DFT results

According to PBEsol on r2SCAN geometries, one impact of a neutral 25 eV Ar atom on β-Si3N4 (0001) with 6.0 NH2 and 6.0 NH per square nanometre, in which 4.0 NH2 per square nanometre have been exchanged for Cl (straight down the normal, aimed 1.45 Å off the Cl atom sitting 0.3 Å above the top and 1.65 Å off the H atom sitting 0.8 Å below the top, slab at 0 K, at the point of strongest force on the projectile) (remark: not checked against measurements; one trajectory, not a mean) has a potential energy change ΔE_pot from the resting slab and far-off projectile of 8.56 eV.
At the RPBE on r2SCAN geometries level, one impact of a neutral 5 eV Cl atom on free monolayer of h-BN (incident along the normal, on a line that passes 0.71 Å from B at the top and 0.73 Å from N at the top, slab at 0 K, at the moment of the greatest force on the projectile) (remark: not checked against measurements; one trajectory, not a mean) shows a potential energy change ΔE_pot from the resting slab and far-off projectile of 3.07 eV.
According to RPBE on r2SCAN geometries, one impact of a neutral 15 eV Ar atom on Si-CH3-capped amorphous SiO2 with 4.1 groups per nm² (incident along the normal, on a line that passes 0.98 Å from H 1.2 Å above the top and 1.54 Å from H 1.4 Å above the top, slab at 0 K, at the moment of the greatest force on the projectile) (remark: not checked against measurements; one trajectory, not a mean; a learned potential made the glass) has a potential energy change ΔE_pot from the resting slab and far-off projectile of 6.03 eV.
At the r²SCAN level, one impact of a neutral 50 eV Ar atom on pristine Si0.5Ge0.5(100) in the p(2×2) asymmetric-dimer configuration (incident along the normal, aimed at a point 0.1 Å from the highest Si atom, on a line that passes 0.10 Å from Si 0.9 Å below the top and 1.97 Å from Ge 3.1 Å below the top, slab at 0 K, at the moment of the greatest force on the projectile) (remark: not checked against measurements; one trajectory, not a mean) shows a potential energy change ΔE_pot from the resting slab and far-off projectile of 23.42 eV.
According to r2SCAN+rVV10 on r2SCAN geometries, one impact of a neutral 35 eV Ar atom on single WSe2 sheet (at normal incidence, aiming point 0.1 Å from the highest-lying atom (Se), impact line 0.10 Å from top Se and 1.81 Å from W 1.7 Å deeper than the top, slab temperature 0 K, at the maximum of the force on the projectile) (remark: not checked against measurements; one trajectory, not a mean) has a potential energy change ΔE_pot from the resting slab and far-off projectile of 23.42 eV.
At the r2SCAN+rVV10 on r2SCAN geometries level, one impact of a neutral 25 eV O atom on bare Cu(111) (incident along the normal, on a line that passes 0.71 Å from Cu at the top and 1.90 Å from Cu at the top, slab at 0 K, at the moment of the greatest force on the projectile) (remark: not checked against measurements; one trajectory, not a mean) shows a potential energy change ΔE_pot from the resting slab and far-off projectile of 10.19 eV.
At the r²SCAN level, one impact of a neutral 5 eV H atom on bare amorphous Al2O3 (incident along the normal, on a line that passes 0.79 Å from O 0.6 Å below the top and 0.88 Å from Al 1.2 Å below the top, slab at 0 K, at the moment of the greatest force on the projectile) (remark: not checked against measurements; one trajectory, not a mean; a learned potential made the glass) shows a potential energy change ΔE_pot from the resting slab and far-off projectile of 4.17 eV.
At the RPBE on r2SCAN geometries level, one impact of a neutral 50 eV Ar atom on Br-terminated Si(100)-(2×1) (one Br per dimer atom) (incident at 55° from the normal, on a line that passes 1.80 Å from Br 2.1 Å above the top and 1.84 Å from Br 2.1 Å above the top, slab at 0 K, at the moment of the greatest force on the projectile) (remark: not checked against measurements; one trajectory, not a mean) shows a potential energy change ΔE_pot from the resting slab and far-off projectile of 23.03 eV.
At the r²SCAN level, one impact of a neutral 25 eV Xe atom on adsorbate-free W(110) (at normal incidence, lateral offsets 0.87 Å from W at the top and 0.84 Å from W 2.1 Å down from the top, surface at 0 K, at F_max on the projectile) (remark: not checked against measurements; one trajectory, not a mean) shows a potential energy change ΔE_pot from the resting slab and far-off projectile of 13.38 eV.
At the RPBE on r2SCAN geometries level, one impact of a neutral 25 eV Ar atom on fluorinated (-111) surface of monoclinic HfO2 with 18.3 fluorine atoms per square nanometer (incident at 55° from the normal, on a line that passes 1.85 Å from F 1.2 Å above the top and 0.91 Å from F 0.9 Å above the top, slab at 0 K, at the moment of the greatest force on the projectile) (remark: not checked against measurements; one trajectory, not a mean) shows a potential energy change ΔE_pot from the resting slab and far-off projectile of 12.06 eV.